Calculated properties

formula  space group  case  functional  volume [Å³ per atom]
rhombohedral hafnium zirconium tin oxide (HfZr$_3$SnO$_{10}$)  R3m, rhombohedral  -  r²SCAN  10.9
tetragonal Sr$_4$PBiS  I4mm, tetragonal  1 GPa  GGA-PBEsol  33.4